Simulation summary

At the optB86b-vdW on r2SCAN geometries level, vacancy-mediated Mg diffusion in cubic HfC (space group Fm-3m, cubic) (on Hf's site, paired with a vacancy of Hf) (remark: not checked against measurements) shows an E_b(solute–vacancy), with E_b > 0 for attraction of 1.52 eV.